First-principles data

amorphous ZrO2, reaction Zr-O + HCl → Zr-Cl + H-O of one molecule with one Zr-O bond, at one 2.02 Å bond picked as typical, with the attacked Zr bonded to 7 O, and the leaving O to 3 Zr at angles of 107° and 145° to the bond, in the product | r2SCAN+rVV10 (remark: a learned potential made the glass; other bonds change too; the molecule falls apart with no barrier; the attacked bond doesn't fully break) | distance between the attacked Zr and the leaving O: 2.15 Å | Zr(attacked)–Cl(molecule) distance: 2.63 Å | Cl–H distance (Cl from the molecule, H the transferred atom): 3.58 Å | distance d(O–H) between the leaving and transferred atoms: 0.98 Å
amorphous Zr2Al2O7, reaction Zr-O + H2O → Zr-OH + H-O of one molecule with one Zr-O bond, at one 2.18 Å bond picked for a low transition state, with the attacked Zr bonded to 6 O, and the leaving O to 3 Zr at angles of 104° and 133° to the bond, with the molecule beside it, before it reacts | r2SCAN+rVV10 (remark: a learned potential made the glass; other bonds change too) | distance between the attacked Zr and the leaving O: 2.27 Å | Zr(attacked)–O(molecule) distance: 2.82 Å | O–H distance (O from the molecule, H the transferred atom): 1.06 Å | distance d(O–H) between the leaving and transferred atoms: 1.35 Å